interface of GaPSb (Sb content 25%) with In0.125Al0.8125Ga0.0625As0.625P0.25Sb0.125, strained to GaAs (001)
functional: HSE06 + SOC
remark: the electron barrier from the first layer into the second and hole barrier from the first layer into the second missed their lab checks
conduction band offset of In0.125Al0.8125Ga0.0625As0.625P0.25Sb0.125 with respect to GaP0.75Sb0.25: -0.215 eV

Ba2Mg6RhZn (R-3m)
functional: r2SCAN meta-GGA
volume: 27.9 Å³/atom

4H-SiC/a-Al0.8Ge0.2O1.6 interface
functional: r2SCAN meta-GGA
remark: a learned potential made the glass
volumetric mass density of the gate dielectric: 3.375 g cm⁻³
optical permittivity of the dielectric: 2.780

MnSO4 (Pnma)
functional: r2SCAN + SOC
magnetic anisotropy energy density: 0.011 MJ/m³
magnetocrystalline anisotropy (MCA): 0.0050 meV per magnetic atom